Calculated properties

Crystal  Space group  Theory  Remark  Highest phonon wavenumber at q = 0 (without LO–TO splitting) [cm^-1]
strontium selenide SrSe  P63/mmc, no. 194  PET-OMAD-S (machine-learned potential)  without LO-TO splitting  180